Computed values

low-density amorphous structure of InGaZnO4 at 4.75 grams per cubic centimetre, O atom (bonded to 1 In, 1 Ga and 1 Zn; 2.82 Å from the defect) at an O vacancy holding one H (charge +1; as H on metal; the missing O was bonded to 2 In, 1 Ga and 1 Zn; nearest metals Ga at 2.0 Å, In at 2.0 Å, In at 2.5 Å, Zn at 2.8 Å and Zn at 3.5 Å); LAK on r2SCAN geometries (remark: such values missed their lab check; a learned potential made the glass); ¹⁷O C_Q: 5.09 MHz